First-principles data

Zr6FeCd5 [Immm] | GGA-PBEsol | mean atomic volume 20 Å³/atom
tetragonal Co3Ga2Al [I4/mmm], ordered I4/mmm structure with 67% unlike-atom pairs | GGA-PBEsol | mean atomic volume 11 Å³/atom